Computed values

Q: What does DFT (PBEsol) give for ordered Zn₁.₅Cd₀.₅SnO₄ (Pm) (uniaxial [001] strain of -2.4%)?
A: The volume is 11.9 Å³/atom.